PBEsol run on ScFeSi in P4/nmm finished: a-axis length = 3.886 Å, c-axis lattice parameter = 6.004 Å, theoretical density = 4.720 g/cm^3, mean NN distance = 2.422 Å, shortest interatomic contact = 2.284 Å
r2SCAN run on tetragonal Y2CoNiB2N2 in P-4m2 finished: a-axis length = 3.470 Å, c-axis lattice parameter = 7.470 Å
r2SCAN run on Sc3PdAg3O8 in C2/m, Hg substituting for Ag (site 2 of 2), 1 in 6 finished: a-axis length = 10.98 Å, b-axis lattice constant = 6.322 Å, c-axis lattice parameter = 7.527 Å, relative change in volume per atom = 0.872 %
r2SCAN run on AgZn2AlTe4 in I-42m, Ga substituting for Al, 1 in 4 finished: a-axis length = 6.232 Å, c-axis lattice parameter = 12.19 Å, mean dopant-site bond length (CN = 4) = 2.636 Å, relative change in volume per atom = -0.026 %